Calculated properties

Q: What does r²SCAN give for Cu2CoGeSe4 in I-4?
A: The largest atomic moment is 2.25 μB, the magnetisation is 0.00 T and the lead of parallel spins over the best other order is -34 meV per magnetic atom.

Q: What does r²SCAN give for LiAsO3 in R3c?
A: The bulk modulus is 179 GPa.

Q: What does r2SCAN+U give for Ba3Mn2RuO9 in C2/m, monoclinic?
A: The bulk modulus is 107 GPa.

Task: estimate the r²SCAN result for MgIn2C2 in P-3m1.
Answer: energy of formation 0.7 eV per atom

Q: What does the RPA on formation and cohesion (on r2SCAN's orbitals) give for Co8Ni in I4/mmm, tetragonal?
A: The cohesive energy by the RPA is 4.11 eV per atom.

Task: estimate the r2SCAN0 result for Sc2TiO5 in Cmc21.
Answer: volume 12 Å³ per atom

Q: What does r²SCAN give for MgP4 (magnesium tetraphosphide) in P2_1/c, monoclinic?
A: The calculated band gap is 0.8 eV.

Task: estimate the r²SCAN result for RbOF in I4mm, tetragonal.
Answer: volume 19 Å³ per atom

Q: What does r²SCAN give for the (100) facet of LiAgO2 in P2_1/c, monoclinic?
A: The ionization potential is 4.5 eV.

Q: What does r²SCAN give for MgFePt6 in Fm-3m?
A: The density is 17.47 g/cm³, the energy above competing phases is -6 meV/atom, the cohesive energy is 5.53 eV/atom and the states at Fermi level is 0.76 per eV per atom.

Task: estimate the HSE result for KIrS2 in R-3m, rhombohedral.
Answer: calculated band gap 2.3 eV

Task: estimate the HSE result for o-MgB12C2.
Answer: calculated least direct gap 3.11 eV

Q: What does rev-vdW-DF2 give for Bi2Ge3Se6 in R3m?
A: The volume is 26 Å³ per atom.

Task: estimate the r²SCAN result for Y5Zr3N8 in R-3m.
Answer: bulk modulus 204 GPa

Task: estimate the the RPA on formation and cohesion (on r2SCAN's orbitals) result for zinc-blende GaBi in F-43m.
Answer: cohesive energy by the RPA 2.62 eV per atom and formation energy by the RPA 0.00 eV per atom

Q: What does r²SCAN give for MnCoGa in I4mm, tetragonal?
A: The energy of formation is -0.3 eV per atom.